Simulation summary

At the r²SCAN+rVV10 level, ordered VSnS<sub>3.5</sub>Se<sub>0.5</sub> in P3m1 (at 1 GPa) shows a near-E<sub>F</sub> spin polarization of 85.11 % and a max. atomic spin moment m<sub>s</sub> of 1.382 μB. At the HSE06 level, TeOBr4 in I4/m (on the lattice of WOBr4) shows a calculated energy band gap of 0.99 eV. According to LDA, ordered TiTaSe<sub>3.5</sub>Te<sub>0.5</sub> in Pm has a DOS within ~0.4 eV of E<sub>F</sub> of 0.471 states/eV per atom. At the LDA level, Co<sub>4</sub>Ga in I4/m (-3.6% biaxial strain in the (001) plane, other dimensions held) shows a DOS within ~0.2 eV of E<sub>F</sub> of 1.469 states/eV per atom, a near-E<sub>F</sub> spin polarization of -34.79 %, a max. atomic spin moment m<sub>s</sub> of 1.035 μB, a MAE (positive for easy axis) of 0.038 meV/atom, a uniaxial magnetocrystalline anisotropy constant K<sub>u</sub> (positive for easy axis) of 0.633 MJ/m³ and an element-resolved orbital moment for the most magnetic element of 0.044 μB.